Computed values

compound	symmetry	system	theory	surface formation energy [J m-2]
LaZn4(110) surface	#63	21.3 Å film	r2SCAN meta-GGA	1.04